Computed values

Task: estimate the B2GP-PLYP-D3(BJ)//ωB97X-D3(BJ) result for the gas-phase dissociative electron attachment e⁻ + BCl(OEt) → BCl + OEt⁻ (remark: not checked against measurements).
Answer: thermodynamic threshold energy at 0 K 2.65 eV